DFT results

Calculations on a polar o-phase (Pca21) HfO2 (100) film with 6 layers of metal ions and vacuum on both sides (polar along c, peroxide formed by adding 2 O to each face of the 25 Å² cell) with PBEsol on r2SCAN+rVV10 geometries (remark: not checked against measurements; the bare film is only metastable) yield an energy change from the bare film (per O added as a peroxide, taking up O2, negative if favorable) of 0.254 eV.